DFT results

formula; system; theory; remark; ΔEB(In 3d) with respect to the pristine-film In average [eV]
a-InGaZnO₄ model prepared by cooling at 270 K/ps; "In atom (with a share of the trapped electrons; neighbours O at 2.17, 2.25 and 2.48 Å; nearest metal Zn at 2.65 Å; 3.49 Å from the defect) at interstitial H (charge -1; as a hydroxyl; nearest metals Ga at 2.5 Å, Zn at 2.6 Å, Zn at 2.7 Å, In at 2.7 Å and Zn at 2.8 Å)"; LAK ΔSCF on r2SCAN geometries; "not checked against measurements; a learned potential made the glass; it may ionize in a larger cell; metals trap two of the electrons, and in HSE06 such forms are almost never as stable as charge +1; includes a lasting rearrangement of the glass; without the cell's charged background, about 0.2 eV higher per unit of positive charge"; -0.24